Calculated properties

- hydroxyl-terminated hexagonal La2O3(0001) with a surface OH density of 10.0 nm⁻², C atom (in C12H29N3Ta; bonded to N and 3 C) of the adsorbed product of the step O-H* + Ta(NtBu)(NEt2)3 → O-Ta(NtBu)(NEt2)2* + HNEt2, coverage 0.83 per nm²: HSE06 ΔSCF on r²SCAN+rVV10 geometries (remark: not checked against measurements; one of several forms of this termination; the surface is metastable, as it has a lower form; the product may have lower forms; a little less sure, as it converged slowly) core-level C 1s binding-energy shift (relative to C bonded to N and 3 C in gaseous Ta(NtBu)(NEt2)3) -1.40 eV
- reaction tmm* → CH2C(CH)CH2* + H* on Al/Cu-terminated η2-CuAl(001) (axes b < c < a), tmm: trimethylenemethane: r²SCAN+rVV10//rev-vdW-DF2 (remark: the same calculation in rev-vdW-DF2 missed its lab check) energy barrier for the surface reaction from the adsorbed initial state 1.88 eV
- bare tetragonal SrTiO3(001), SrO-ended, ordered monolayer of the alcohol C18H38O (R-OH → RO* + H*, R = octadecyl, H* on a surface anion), 4.95 molecules per nm², 3 per cell: rev-vdW-DF2 (remark: this kind of calculation missed its lab check) ML thickness (top atom of uncoated substrate to top atom of film, leaving out H) 21.3 Å
- monoclinic O2Zr [P21/c], Zr-site Ni, net spin 1 μB at charge -1 and 2 μB at charge -2: HSE (remark: such energies were too low in their lab check) vertical emission energy for radiative electron capture at charge state -1 2.62 eV, optical ionization energy (vertical) for electron detrapping from charge -2 4.95 eV
- amorphous Ga-Zn oxide (Ga:Zn = 2:1), Ga atom (bonded to 4 O; 3.11 Å from the defect) at interstitial H (charge +1; as a hydroxyl; nearest metals Zn at 2.3 Å, Ga at 2.4 Å, Zn at 2.8 Å, Ga at 3.0 Å and Ga at 3.1 Å): LAK on r²SCAN geometries (remark: such values missed their lab check; a learned potential made the glass; the sign means little, as η is near 1) NQCC C_Q for Ga-71 15.3 MHz
- wurtzite AlN with Sr on 12.5% of the cation sites and Hf on 12.5% of the cation sites, stress-free, one quasi-random Al36Sr6Hf6N48 cell, lowest unconstrained path found for polarization reversal in 48 formula units: HSE06 on r²SCAN+rVV10 geometries (remark: not checked against measurements) polarisation switching barrier 40.2 meV per formula unit
- Ru [P63/mmc], C-H pair (interstitial C and interstitial H), 96-site supercell, 3.49 Å apart, sharing 1 host neighbour, C beside 6 Ru, H beside 6 Ru: RPBE on rescaled r²SCAN geometries (remark: not checked against measurements) E_bind (> 0 attractive, < 0 repulsive) -0.030 eV
- OH-terminated α-cristobalite SiO2(101) with 4.9 single Si-OH groups per nm², band of the bend of OH bonded to Si (mixed with the Si-O stretch of OH bonded to Si; motion of the slab's own bonds; 5 modes per cell) at the reacting site after the step Zr-O-H* + HfCl4 → Zr-O-HfCl3* + HCl (earlier: ZrCl4 binds at O-H and loses Cl as HCl, then H2O replaces the grafted group's Cl with OH, releasing HCl (three times)), 1.6 nm² cell: GGA-PBEsol (remark: such values missed their lab check in r2SCAN+rVV10; the product may have lower forms) harmonic vibrational frequency (intensity-weighted average) 897 cm-1
- ZnTe (F-43m) with 6.25% of the Zn atoms replaced by Li (1.1×10²¹ cm⁻³), periodic array of neutral dopants, at the undoped r2SCAN+rVV10 lattice, no spin-orbit coupling: LAK on r²SCAN geometries (remark: not checked against measurements) rigid-band Fermi energy measured downward from the valence band edge of the dopant-free host at matched hole density 0.252 eV, D(EF) for rigid bands of the pure host at matched hole density 7e+21 per eV per cm³
- dissociation of adsorbed C2H2 into 2 adsorbed CH on the Al-terminated NiAl(100) surface: r²SCAN+rVV10//rev-vdW-DF2 (remark: not checked against measurements) ΔE_rxn (species adsorbed separately) -0.26 eV
- aqueous cleavage of the Ge-O bond of GeH(GeH3)2-OH (a cluster model of germanium) by acid hydrolysis with H3O⁺, 3 further explicit waters, etchant at 1 mol/L, associative path: ωB97M-V/SMD//B3LYP-D4 (remark: this method missed its lab check; no saddle was found, so a constrained structure stands in for it) electronic energy of TS1 (Ge–O bond formation) relative to the isolated reactants -35.7 kJ mol⁻¹, ΔE_elec of the Ge–O bond-breaking transition state TS2 vs. separated reactants -37.0 kJ mol⁻¹
- HfF4 (100), reaction Hf* + 4 F* + 3 Hacnac(g) → Hf vacancy + HfF(acnac)3(g) + 3 HF(g) (acnac = 4-iminopent-2-en-2-olate) at a top Hf atom (originally bonded to 6 F), 1.52 nm² cell: r²SCAN+rVV10 (remark: this method missed its lab check on which materials etch) overall energy of reaction per atom etched 3.91 eV
- reaction Mo(PhEt)2* → Mo(cyclo[C(CHCH3)CHCHCHCHCH])(PhEt)* + H* on Mo(110) precovered with 4.6 NH per nm², 1.75 nm² cell, PhEt: ethylbenzene: harmonic transition-state theory on optB88-vdW//rev-vdW-DF2 (remark: the same calculation in rev-vdW-DF2 missed its lab check on clean surfaces' barriers; the barrier may be far too high, as the path may not begin at the reactant's lowest pose; may be too fast, as any rise to the separated fragments isn't counted) log10 of the forward rate constant in s⁻¹ at 200 °C 9.5, log10 of the forward rate constant in s⁻¹ at 300 °C 10.2, log10 of the forward rate constant in s⁻¹ at 400 °C 10.7
- gaseous CH2C≡CH, name: propargyl radical: binary-encounter-Bethe (BEB) theory on G0W0 levels//ωB97X-D3(BJ) (remark: not checked against measurements) total electron-impact ionization cross section at 10 eV 0.113 Å², total electron-impact ionization cross section at 12 eV 0.461 Å², total electron-impact ionization cross section at 15 eV 1.28 Å², total electron-impact ionization cross section at 20 eV 2.76 Å², total electron-impact ionization cross section at 30 eV 5.00 Å², total electron-impact ionization cross section at 50 eV 6.79 Å²
- a single Os adatom on bare AlN(10-10): HSE06+D3(BJ)//r²SCAN+rVV10 (remark: the same calculation in r2SCAN+rVV10 missed its lab check on metal adatoms; functionals disagree on its spin) E_ads (vs. isolated atom, negative = bound) -3.452 eV
- zinc-blende ZnSe [F-43m], Cu on Zn's site, charge -1: r²SCAN avg. Bader charge (4 Se sites, 2.4 Å from defect center) -0.77 e, avg. Bader charge (11 Zn sites, 4.0 Å from defect center) 0.79 e
- amorphous Al2O3 on bixbyite In2O3(001), O atom (bonded to 2 Al at 1.85 to 2.01 Å and 2 In at 2.24 to 2.37 Å; 1.9 Å from the defect's centre; 0.4 Å into the amorphous Al2O3 from the interface) at an O vacancy (charge +2; 0.1 Å into the amorphous Al2O3 from the interface) in a stack: HSE06 ΔSCF (remark: atoms' shifts narrowly missed their lab check; one small model of the interface; includes a wider rearrangement of the stack) ΔBE (O 1s, same atom, with defect minus without) 1.99 eV
- N at the Σ7 (321)[-111] symmetric tilt grain boundary in fcc Cu, one solute atom per 0.96 nm²: r²SCAN (remark: this method missed its lab check) ΔE_seg for the lowest-energy segregation site, bulk Cu interstitial reference (negative = attractive) -0.58 eV
- alpha-Al2O3 [R-3c], C on Al's site next to Zn on Al's site, charge +2, spin 1, about C1 symmetry, nucleus: C with 3 O at 1.28 to 1.30 Å, part of the defect, 2.81 Å from the atom with the most spin: DD-PBE0 on HSE06 geometries carbon-13 contact hyperfine coupling -0.05 MHz, anisotropic ¹³C HFC A_aniso (A∥ = A_iso + 2A_aniso) 0.55 MHz, integrated spin magnetization in the atom's Voronoi volume 0.001 electrons
- β-phase Si3N4(0001) with surface group densities of 6.0 nm⁻² (NH2) and 6.0 nm⁻² (NH), reaction N-H* + Si(nPr)Cl3 → N-Si(nPr)Cl2* + HCl (first ligand exchange), 1.50 nm² cell: rev-vdW-DF2//r²SCAN+rVV10 (remark: r2SCAN+rVV10 missed its lab check on barriers) forward barrier, highest climb from a minimum to a saddle point 0.57 eV, ΔE‡ measured from the infinitely separated reactants 0.10 eV
- surface-fluorinated monoclinic ZrO2(-111) (F coverage: 18.0 atoms/nm²), reaction ZrI2* + F* + HI(g) → ZrI3* + HF(g) at a top Zr atom (originally bonded to 6 F; already out on the surface, 6.4 Å from its lattice site), in a rebuilt form of the surface, 1.33 nm² cell: rev-vdW-DF2//r²SCAN+rVV10 (remark: not checked against measurements; a state may be metastable; the surface has many rebuilt forms, and lower ones may exist; the surface is metastable, as it has a lower form) reaction energy of the ligand uptake step 0.37 eV
- W occupying Ru sites at a symmetric tilt boundary in CsCl-type RuAl (Σ = 5, boundary plane (210), tilt axis [001]), 2.51 solute atoms per nm²: PBEsol + Landauer transport (remark: the same calculation in r2SCAN missed its lab check on pure metals' clean boundaries; the solute changed the boundary's structure; may not be converged) ΔRA relative to the clean boundary 1.18 fΩ m², Sharvin-corrected specific resistance 2.88 fΩ m², ⟨R⟩, average electron reflection probability 79.4 %, Landauer conductance per unit area 0.2755 ×10¹⁵ S/m²
- Mn_2/ML-MoSe2 (ML = monolayer): r²SCAN+rVV10 (remark: this method missed its lab check; reactions weren't searched for, so a lower one may exist) ΔE (surface-bond-breaking vs lowest-energy intact configuration) -2.29 eV
- O interstitial near the Ge(001) interface with GeO2, 0.6 Å into the amorphous GeO2 from interface 1, bonded to 2 Ge at charge 0, bonded to 2 Ge at charge -2, Fermi level at the VBM of Ge, against O2 molecules: r²SCAN (remark: one site in one model; the defect moves or rebonds away from this site; not checked against measurements) formation energy of the defect with charge q = 0 -2.49 eV
- diamond cubic Si [Fd-3m], C on Si's site next to Sb on Si's site, net spin 0 μB at charge +1 and 1 μB at charge 0: DD-r²SCAN + one-dimensional multiphonon theory with HSE06 coupling (remark: the pair isn't bound at some charges; from an extrapolated curve; near or past the s-wave limit, so it only shows fast capture; such values missed their lab check badly, and real capture can be far faster) electron trapping cross-section at room temperature, direct multiphonon mechanism, trap charge +1 before capture 1.7e-12 cm²
- reaction Ir(CH2CHCHCH2)(Cp)* → Ir(Cp)* + CH2CHCHCH2* on Ir(211) precovered with 7.7 NH per nm², 1.82 nm² cell: harmonic transition-state theory on optB88-vdW//rev-vdW-DF2 (remark: the same calculation in rev-vdW-DF2 missed its lab check on clean surfaces' barriers; the barrier may be too high, as the path starts above the reactants' lowest state; may be too fast, as any rise to the separated fragments isn't counted) log10 of the forward rate constant in s⁻¹ at 200 °C 9.9, log10 of the forward rate constant in s⁻¹ at 300 °C 10.4, log10 of the forward rate constant in s⁻¹ at 400 °C 10.7
- LaF3 (0001), reaction La* + 3 F* + Htfac(g) → La vacancy + LaF2(tfac)(g) + HF(g) (tfac = trifluoroacetylacetonate) at a top La atom (originally bonded to 9 F), 1.33 nm² cell: HSE06-D3(BJ)//r²SCAN+rVV10 (remark: r2SCAN+rVV10 missed its lab check on which materials etch) overall energy of reaction per atom etched 5.38 eV
- a single Cu adatom at a close-packed step of Au(100): transition-state theory on RPBE with r²SCAN+rVV10's prefactor (remark: the same calculation in r2SCAN+rVV10 missed its lab check on barriers; the prefactor is assumed, and may be tenfold off) push-out rate per path for descending the step at 25 °C 5.2e+07 s⁻¹, push-out rate per path for descending the step at 100 °C 5e+08 s⁻¹, push-out rate per path for descending the step at 250 °C 6.7e+09 s⁻¹, push-out rate per path for descending the step at 400 °C 2.8e+10 s⁻¹
- pristine Pt(111), ordered monolayer of the alkyne C12H5F17 (R-C≡CH → RCC* + ½ H2, R = 1H,1H,2H,2H-perfluorodecyl): BEEF-vdW on rev-vdW-DF2 geometries (remark: this kind of calculation missed its lab check) surface density that minimises the energy per adsorbed molecule (2.5, 3 and 3.75 compared) 2.50 molecules/nm²
- decomposition of adsorbed CH3CH2CH2C to adsorbed CH3CH2CHC and adsorbed H on silicon-terminated HfSi(210) (indexed with b < c < a): rev-vdW-DF2 (remark: not checked against measurements) ΔE_rxn (species adsorbed separately) 0.15 eV
- rock-salt MgO, Mg-site B, charge -1, B relaxed off the site: HSE06 (partly with r²SCAN force constants) + T-matrix (remark: not checked against measurements; the defect's scattering is probably a little low; a charged defect's resonance can depend on the cell's size) lowest resonance frequency of phonon scattering from scattering phase shifts, sharp and broad resonances alike 4.7 THz
- gas-phase ion-pair formation e⁻ + Hdmap → CH3CH(CH2)OH⁻ + NMe2⁺ (rearranged) + e⁻, parent molecule: 1-dimethylamino-2-propanol: B2GP-PLYP-D3(BJ)//ωB97X-D3(BJ) (remark: not checked against measurements) thermochemical threshold Eth(0 K) 8.54 eV